DFT results

Task: estimate the r2SCAN+rVV10 result for a single Mn adatom at a square-microfacet (A-type) step on the Mg(0001) surface (remark: this method missed its lab check on metal adatoms; one such structure, met by chance).
Answer: adsorption energy from the free atom, once it has entered or rearranged the surface -2.492 eV

Task: estimate the harmonic transition-state theory on RPBE//rev-vdW-DF2 result for the reaction Ru(cyclo[CH2CHCHCHCHCH])(C6H6)* → Ru(C6H6)* + cyclo[CH2CHCHCHCHCH]* on Al/Ru-terminated RuAl(110) (remark: an adsorbate's ring lies on the surface, and has nearly left its metal).
Answer: log10 of the forward rate constant in s⁻¹ (200 °C) 10.0, log10 of the forward rate constant in s⁻¹ (300 °C) 10.5 and log10 of the forward rate constant in s⁻¹ (400 °C) 11.0

Task: estimate the LAK on r2SCAN geometries result for an O atom (bonded to 1 In and 2 Ga; 2.72 Å from the defect) at an O vacancy holding one H (charge -1; as H on metal; the missing O was bonded to 1 In, 1 Ga and 1 Zn; nearest metals Zn at 2.2 Å, Ga at 2.2 Å, In at 2.5 Å, Ga at 2.8 Å and Zn at 3.1 Å) in amorphous In-Ga-Zn oxide (In:Ga:Zn = 1:4:1) (remark: such values missed their lab check; a learned potential made the glass; it may ionize in a larger cell; metals trap two of the electrons, and in HSE06 such forms are almost never as stable as charge +1).
Answer: quadrupole coupling C_Q of ¹⁷O 4.44 MHz

Q: What does HSE06 on r2SCAN+rVV10 geometries give for a WSe2 6-layer with stacking sequence AbA/BcB/AbA/CaC/BcB/CaC (sites lettered from the bottom, anions in capitals) (remark: not checked against measurements)?
A: The share of the conduction band minimum on layer 5 from the bottom is 36 % and the share of the conduction band minimum on layer 6 from the bottom is 12 %.

Q: What does r2SCAN give for solute K atoms in WSi2 (No. 139) (rich limits set by the pure elements or spontaneous vacancies, ignoring other compounds) (remark: this method missed its lab check; may not be converged with the cell's size; this route is in doubt)?
A: The equilibrium activation energy of diffusion by Si vacancies, from its most stable site (W-rich) is 1.96 eV and the equilibrium activation energy of diffusion by Si vacancies, from its most stable site (Si-rich) is 2.43 eV.

Q: What does r2SCAN give for Ge_Si in Si2N2O (No. 36) (charge -2) (remark: such values missed their lab check; metastable, as the same atoms form a lower defect)?
A: The initial-state O 1s binding-energy shift from the perfect crystal (one atom 3.8 Å from the defect's centre) is -0.98 eV.

Q: What does HISS give for a near-interface interstitial O atom in the Al2SiO5-on-GaN(0001) stack (5.4 Å into the GaN from interface 2, the N face, (000-1), of GaN against Al2SiO5, bonded to 4 Ga at charge +2, bonded to 3 Ga at charge -2, Fermi level at the VBM of GaN, against O2 molecules) (remark: one site in one model; includes a wider rearrangement of the stack; the defect moves or rebonds away from this site; not checked against measurements)?
A: The formation energy (charge +2) is -2.15 eV and the formation energy (charge +1) is -0.31 eV.

Task: estimate the r2SCAN+rVV10 on rescaled r2SCAN geometries result for the bound Cl–vacancy pair, with the vacancy on the Ru site, in RuTi (No. 221) (Cl next to 4 Ti and 1 Ru, including the vacancy's formation, Cl taken from HCl with release of H2, removed Ru referred to the pure element) (remark: not checked against measurements).
Answer: solution energy (without zero-point energy) 4.19 eV and solution energy (with zero-point energy from r2SCAN) 4.19 eV

Q: What does r2SCAN give for an O atom (bonded to 2 In and 2 Ga; 3.93 Å from the defect) at interstitial H (charge -1; as a hydroxyl; nearest metals Zn at 2.4 Å, Zn at 2.5 Å, In at 2.7 Å, In at 2.9 Å and In at 3.0 Å) in amorphous InGaZnO_x (In/Ga/Zn molar ratio 2/1/2) (remark: not checked against measurements; a learned potential made the glass; it may ionize in a larger cell; metals trap two of the electrons, and in HSE06 such forms are almost never as stable as charge +1; includes a lasting rearrangement of the glass; without the cell's charged background, about 0.2 eV higher per unit of positive charge; with the core hole its sign may differ)?
A: The initial-state O 1s binding-energy shift (relative to its element's mean in the defect-free film) is 0.07 eV and the initial-state O 1s binding-energy shift (relative to the same atom without the defect) is -0.15 eV.

Q: What does r2SCAN give for Hf_Ga–Mg_Ga in monoclinic Ga2O3 (charge 0, on the Ga site with 6 O at 1.94 to 2.07 Å)?
A: The Bader charge of O (one atom 3.3 Å from the defect's centre) is -1.35 e, the Bader charge of O (mean over 2 atoms 3.4 Å from the defect's centre) is -1.33 e, the Bader charge of O (one atom 3.5 Å from the defect's centre) is -1.34 e, the Bader charge of Ga (one atom 4.0 Å from the defect's centre) is 2.00 e, the Bader charge of Ga (one atom 4.2 Å from the defect's centre) is 1.90 e and the Bader charge of Ga (one atom 4.5 Å from the defect's centre) is 2.00 e.

Q: What does PBEsol give for the band of the C-C stretch of CH bonded to two C and W (the 2nd highest in wavenumber of 3 such; one mode per cell) at the reacting site after the step aniline → NHPh* + H* (aniline dissociates at a bond to H) on adsorbate-free W(110) (1.1 nm² cell) (remark: the product may have lower forms)?
A: The mean length of the stretching bonds is 1.467 Å.

Q: What does r2SCAN give for an O atom (bonded to 1 In and 2 Ga; 3.17 Å from the defect) at an O vacancy (charge +2; the missing O was bonded to 2 Ga; nearest metals Ga at 2.2 Å, Ga at 2.7 Å, Ga at 2.9 Å, In at 3.4 Å and In at 3.5 Å) in amorphous InGaO_x (In/Ga = 1/2) (remark: not checked against measurements; a learned potential made the glass; without the cell's charged background, about 0.2 eV higher per unit of positive charge; with the core hole its sign may differ)?
A: The initial-state O 1s binding-energy shift (relative to its element's mean in the defect-free film) is 0.68 eV and the initial-state O 1s binding-energy shift (relative to the same atom without the defect) is 0.67 eV.

Task: estimate the LDA result for perovskite SrZrO3 with 1 Zr replaced by C in a supercell of 8 formula units (stress-free, space group P1, pseudocubic axes a ≤ b ≤ c) (remark: the same calculation in r2SCAN+rVV10 missed its lab check).
Answer: soft-mode frequency along a 242 cm-1, soft-mode frequency along b 155 cm-1, soft-mode frequency along c 53 cm-1, soft-mode share of the ionic permittivity along a 0.11, soft-mode share of the ionic permittivity along b 0.12 and soft-mode share of the ionic permittivity along c 0.08

Q: What does r2SCAN give for Zn at the coincidence boundary between Ru (0001) and trigonal α-quartz SiO2 (0001) terminated by O (substituting for Ru 0.8 Å from the interface plane, one solute atom per 0.82 nm², matched at 13:4 surface cells, rotated by 13.9°, SiO2 strained by -0.9% and -0.9%) (remark: not checked against measurements; an idealized interface, with no sites tried inside the SiO2; may depend strongly on the coverage)?
A: The segregation energy from a substitutional site in bulk Ru (negative if bound) is -1.01 eV.

Task: estimate the RPBE//rev-vdW-DF2 result for the reaction SiCl4* → SiCl3* + Cl* on Si-terminated IrSi(011) (axes b < a < c) precovered with 19.1 Ir per nm² (1.57 nm² cell) (remark: it binds differently on the clean surface).
Answer: energy of the transition state less that on the clean surface, both relative to the gas -0.55 eV

Q: What does harmonic transition-state theory on rev-vdW-DF2 give for the reaction SiH4* → SiH3* + H* on Si-terminated C54-TiSi2(111) precovered with 15.4 F per nm² (1.36 nm² cell) (remark: this method missed its lab check on clean surfaces' barriers; the layer has a lower arrangement that the search missed; the surface itself rearranges; counts from the reactant's rearranged layer; may include a further rebuilding of the surface; the barrier may be too low, as DFT didn't follow the whole path)?
A: The log10 of the reaction probability per collision from the gas (300 °C, if the layer doesn't block it) is -12.9.

Q: What does HSE06 on r2SCAN+rVV10 geometries give for a tetragonal (P42/nmc) ZrO2 supercell with 12.5 Al atoms per 100 cation sites and 3.12 compensating vacancies per 100 O sites, with the dopants filling consecutive cation planes stacked along [001] of the polar phase (stress-free, Zr28Al4O62 cell) (remark: not checked against measurements; the polar phase is strongly distorted)?
A: The highest filled level relative to the polar Pca21 phase's (aligned at the anions) is -0.10 eV and the lowest empty level relative to the polar Pca21 phase's (aligned at the anions) is 0.20 eV.

Q: What does rev-vdW-DF2 give for O3 adsorbed on Rh(211) precovered with 1.7 (Cp) per nm² (1.78 nm² cell) (remark: an adsorbed state may be short-lived; it may split as it lands; the search may have missed a lower arrangement of the layer)?
A: The net Bader charge on the adsorbate is -0.82 e, the work function change on adsorption is 0.31 eV and the highest harmonic wavenumber of the adsorbate is 766 cm-1.

Task: estimate the HSE06 ΔSCF on r2SCAN geometries result for a hydroxyl's O at interstitial H (charge +1) in low-density amorphous InGaZnO4 (4.75 g/cm³) (remark: a learned potential made the glass; some sites aren't minima in HSE06; some sites include a lasting rearrangement of the glass).
Answer: scatter (1σ) of the core-level O 1s binding-energy shift (over 33 sites) 0.33 eV

Task: estimate the rev-vdW-DF2 result for Ru(dmbd)(CO)3* → Ru(CO)3* + dmbd* on Ru(0001) at 7.5 CO per nm² precoverage (1.59 nm² cell, dmbd: 2,3-dimethylbutadiene) (remark: DFT didn't follow the whole path; an earlier saddle may be higher).
Answer: Ru-C distance in the transition state (breaking bond) 2.84 Å, magnitude of the transition state's imaginary frequency (rigid slab) 162 cm-1, net Bader charge on the adsorbate in the transition state -1.09 e and zero-point correction to the forward barrier -0.10 eV

Q: What does r2SCAN give for P21/c Hf0.75Zr0.25O2 with 3.12% of the cations replaced by Ti (stress-free, one quasi-random Hf23Zr8TiO64 cell) (remark: not checked against measurements)?
A: The shortest edge of the pseudocubic cell is 5.115 Å, the middle edge of the pseudocubic cell is 5.183 Å and the longest edge of the pseudocubic cell is 5.299 Å.

Task: estimate the r2SCAN+rVV10 result for the reaction SnH3* + H* → SnH2* + H2(g) (elimination from an adsorbed fragment; the group's H leaves with the other site's H) at the two atoms of one dimer (Ge-SnH3 and Ge-H) on hydrogen-passivated (2×1) reconstruction of the germanium (001) surface, outside the reaction site (2.56 nm² cell) (remark: not checked against measurements; the path's product lies well above the lowest).
Answer: reaction energy (to the separated products) 1.61 eV, reaction energy (to the adsorbed products, before desorption) 1.55 eV and desorption energy of the gaseous product 0.06 eV

Task: estimate the r2SCAN+rVV10 result for a single Bi adatom at an A step (with a square microfacet) of Ir(111).
Answer: distance to the nearest Ir atom (at the step's foot) 2.82 Å, Bader charge (at the step's foot) 0.62 e and magnitude of its Hirshfeld spin moment (at the step's foot) 0.00 μB

Q: What does r2SCAN molecular dynamics give for one impact of a neutral 25 eV Ar atom on hydroxylated m-HfO2 (-111) bearing 2.3 on-top OH/nm² and 2.3 bridge-bonded OH/nm² (incident along the normal, aimed at a point 0.1 Å from the highest Hf atom, on a line that passes 1.78 Å from O 0.7 Å below the top and 0.10 Å from Hf 1.7 Å below the top, slab at 0 K, depths below the host's highest atom, negative above it) (remark: the total energy wasn't well conserved; one trajectory, not a mean)?
A: The gain in potential energy (at 39.7 fs) is 3.51 eV, the gain in potential energy (at 48.7 fs) is 3.16 eV, the gain in potential energy (at 57.7 fs) is 4.17 eV, the gain in potential energy (at 98.2 fs) is 8.61 eV and the gain in potential energy (at 503.8 fs) is 4.98 eV.